{"compound": "rhombohedral HgMgSe₂", "space_group": "R3m", "system": "at 300 K", "method": "r²SCAN+rVV10", "median free path of the heat carriers [nm]": 9.8, "median group velocity of heat-carrying phonons [km/s]": 2.0, "median lifetime of heat-carrying phonons [ps]": 4.6}